Simulation summary

## monoclinic zirconia, zinc-for-zirconium substitution, charge -1, spin 1/2, about C1 symmetry, nucleus: Zr with 7 O at 2.02 to 2.33 Å, 4.67 Å from the atom with the most spin
DD-PBE0 on HSE06 geometries results
remark: this charge is never the stable one; the isotropic part lacks core polarization
⁹¹Zr anisotropic hyperfine coupling constant b (A∥ = a + 2b): -1.24 MHz